DFT results

Task: estimate the PBEsol result for tetragonal GdC2 (I4/mmm) (remark: not the ground state).
Answer: DOS within ~0.2 eV of EF 0.337 states/eV per atom, average Fermi velocity 6.799 10⁵ m/s, degree of spin polarisation around EF -29.72 % and maximum spin magnetic moment on a single atom 6.736 μ_B

Q: What does LDA give for Pd (P = 6 GPa)?
A: The DOS within ~0.2 eV of EF is 2.127 states/eV per atom and the average Fermi velocity is 3.015 10⁵ m/s.

Task: estimate the rev-vdW-DF2 result for trigonal Ge2Au2Te5 (P-3m1) (remark: doubtful).
Answer: DOS within ~0.2 eV of EF 0.409 states/eV per atom

Task: estimate the PBE result for AgIn (P4/mmm) (+1% biaxial strain in the (100) plane).
Answer: DOS within ~0.2 eV of EF 0.330 states/eV per atom, average Fermi velocity 11.93 10⁵ m/s and mean in-plane stress σ∥ (positive = tensile) 0.312 GPa

Q: What does LDA give for a 2D sheet of SnTiS2Se2?
A: The DOS within ~0.2 eV of EF is 0.177 states/eV per atom.

Q: What does LDA give for hexagonal PtTe (P63/mmc) (remark: doubtful)?
A: The DOS within ~0.2 eV of EF is 0.576 states/eV per atom and the average Fermi velocity is 6.038 10⁵ m/s.

Q: What does PW91 give for tetragonal AlZnV2 (P4/mmm)?
A: The DOS within ~0.2 eV of EF is 0.728 states/eV per atom and the average Fermi velocity is 2.801 10⁵ m/s.

Task: estimate the PBE result for monoclinic ordered Hf0.5Ti0.5Si0.5Ge0.5 (Pm).
Answer: DOS within ~0.2 eV of EF 0.336 states/eV per atom